DFT results

adsorbate-free Pd (111) facet, surface Pd atom (bonded to 2 H and 9 Pd, and to Si of the adsorbate; 0.2 Å above the adsorbate-free surface's top heavy atom) beside reacted SiH4 (split into SiH (on Pd) and 3 × H (on Pd)), at a coverage of 0.95/nm² | r2SCAN ΔSCF on r2SCAN+rVV10 geometries (remark: its lab check passed, but had no case like this; other products may be lower) | Pd 3d5/2 binding energy (referenced to the Fermi level, calibrated to one measured line) 336.21 eV | Pd 3d5/2 core-level shift with respect to the substrate line 1.12 eV | initial-state contribution to the substrate-referenced palladium 3d5/2 binding-energy shift 0.50 eV | screening component of the substrate-referenced palladium 3d5/2 binding-energy shift 0.62 eV